Substitutional arsenic on the carbon site (As_C) (site 3 of 5) in ordered Sn₀.₂Si₀.₈C (R3m, no. 160) (1 in 20) was studied in PBE (remark: doubtful), where its substitution energy equals 2.4 eV. Within RPBE, substitutional aluminum on the silicon site (Al_Si) in NbSiC₂ (P6₃mc, no. 186) (1 in 8) (remark: doubtful: it includes the strain energy of another functional's geometry) is found to have a substitution energy of -0.3 eV. Substitutional palladium on the nickel site (Pd_Ni) in Heusler MnNi₂Sb (1 in 16) was studied in LDA (remark: doubtful: it includes the strain energy of another functional's geometry), where its substitution energy equals -0.1 eV. Substitutional lithium on the gold site (Li_Au) (next to 8 Cu and 4 Pd) in PdAu₂Cu₅ (P4/mmm, no. 123) (1 in 8) was studied in MACE-MPA-0 (machine-learned potential), where its substitution energy equals -0.4 eV. Substitutional cadmium on the aluminum site (Cd_Al) (4-fold site) in Pt₂TiAl₆ (C2/m, no. 12) (1 in 24) was studied in PBE, where its substitution energy equals 1.4 eV. Al substituting for Si in MoGeSi (I4mm) (1 in 9) was studied in r²SCAN, where its substitution energy equals -0.1 eV. N substituting for C in Zr2CS MAX phase (P63/mmc) (1 in 8) was studied in PBE, where its substitution energy equals -1.1 eV. Within LDA, substitutional titanium on the aluminum site (Ti_Al) (site 3 of 3) in Tl₃Al₃Se₅Te (Cm, no. 8) (1 in 9) (remark: doubtful: it includes the strain energy of another functional's geometry) is found to have a substitution energy of 0.9 eV. Within optB88-vdW, substitutional vanadium on the molybdenum site in ordered W₀.₇₅Mo₀.₂₅S₂ (P6̄m2, no. 187) (1 in 4) (remark: doubtful: it includes the strain energy of another functional's geometry) is found to have a substitution energy of 0.0 eV. Substitutional indium on the magnesium site (In_Mg) (site 1 of 2) in MgZn₂O₃ (P3m1, no. 156) (1 in 6) was studied in PBE, where its substitution energy equals 3.5 eV. Within PBEsol, substitutional boron on the silicon site (B_Si) (next to 1 Ge and 3 Sn) in ordered Si₀.₅Ge₀.₂₅Sn₀.₂₅ (R3m, no. 160) (1 in 14) (remark: doubtful: it includes the strain energy of another functional's geometry) is found to have a substitution energy of 0.6 eV. Substitutional vanadium on the molybdenum site in NbMoSe₂Te₂ (P3m1, no. 156) (1 in 4) was studied in PET-OMat-S (machine-learned potential) (remark: doubtful: it includes the strain energy of another functional's geometry), where its substitution energy equals -0.2 eV. Within LDA, substitutional lead on the aluminum site (Pb_Al) (next to 9 Al and 5 Ru) in Ru₂Al₃ (I4/mmm, no. 139) (1 in 15) (remark: doubtful: it includes the strain energy of another functional's geometry) is found to have a substitution energy of 3.1 eV. Substitutional iron on the platinum site (Fe_Pt) in BaPtSb (P6̄m2, no. 187) (1 in 8) was studied in PBE, where its substitution energy equals 1.8 eV. Within PBEsol, substitutional bismuth on the cadmium site (Bi_Cd) in ordered Cd₀.₅Hg₀.₅Te (P4̄m2, no. 115) (1 in 8) (remark: doubtful) is found to have a substitution energy of 1.7 eV. Within r2SCAN+D3(BJ)-ATM, substitutional niobium on the titanium site (Nb_Ti) (site 2 of 2) in lanthanum dititanate (Cmc2₁, no. 36) (1 in 8) (remark: doubtful: it includes the strain energy of another functional's geometry) is found to have a substitution energy of 2.0 eV. Er substituting for Ti in TiO2 (P6222) (1 in 9) was studied in PBEsol, where its substitution energy equals 2.5 eV. Within PET-OMat-S (machine-learned potential), substitutional scandium on the gallium site (Sc_Ga) in ordered In₀.₅Ga₀.₅AlO₃ (R3, no. 146) (1 in 4) is found to have a substitution energy of -4.0 eV. Within r²SCAN, substitutional bismuth on the silicon site (Bi_Si) in kesterite-type copper zinc silicon selenide (1 in 4) (remark: doubtful: it includes the strain energy of another functional's geometry) is found to have a substitution energy of 1.5 eV. Within PBE+D3(BJ), substitutional bismuth on the tellurium site (Bi_Te) in ordered CdSe₀.₅Te₀.₅ (P3m1, no. 156) (1 in 9) (remark: doubtful: it includes the strain energy of another functional's geometry) is found to have a substitution energy of 1.9 eV. Substitutional thallium on the mercury site (Tl_Hg) in HgAl₂S₄ (I4₁/amd, no. 141) (1 in 4) was studied in PBE (remark: doubtful), where its substitution energy equals 0.7 eV. Substitutional zirconium on the titanium site (Zr_Ti) in TiTaRu₂ (P4/mmm, no. 123) (1 in 8) was studied in r²SCAN, where its substitution energy equals 0.5 eV. Substitutional antimony on the germanium site (Sb_Ge) in zinc-blende Si₀.₅Ge₀.₅ (1 in 16) was studied in revPBE (remark: doubtful: it includes the strain energy of another functional's geometry), where its substitution energy equals 1.1 eV. Within rSCAN, In substituting for Ge in GeSi4C5 (I-4) (1 in 4) (remark: doubtful: it includes the strain energy of another functional's geometry) is found to have a substitution energy of 2.8 eV.